r2SCAN run on TaNiGa (F-43m) finished: rms displacement along one axis at 0 K (Ta) = 0.027 Å, rms displacement along one axis at 0 K (Ni) = 0.036 Å, rms displacement along one axis at 0 K (Ga) = 0.037 Å
r2SCAN run on ordered Hg0.2Cd0.8O (C2/m) finished: rms displacement along one axis at 0 K (Hg) = 0.034 Å, rms displacement along one axis at 0 K (Cd) = 0.037 Å, rms displacement along one axis at 0 K (O) = 0.063 Å